Simulation summary

formula  symmetry  system  theory  electronic DOS in a window of about ±0.2 eV centered on the Fermi energy [states/eV per atom]
Ru4Ir4Ni  I4/mmm, No. 139  (001) surface, d_slab = 7.5 Å  DFT (PBEsol)  1.222
MgIrP  P21/c, No. 14  (010) surface, d_slab = 5.2 Å  DFT-LDA  0.574